DFT results

ordered SrIn0.5Ga1.5S4 in P222 by HSE06 hybrid DFT → median energy of optical excitations 7.403 eV, mixing energy relative to SrIn2S4 and SrGa2S4 in the I422 structure 8.049 meV/atom
thiospinel NiCo2S4, point defect V(S)^×, periodic cell with 28 atoms by DFT (PBEsol) → DOS within ~0.4 eV of E_F 0.627 states/eV per atom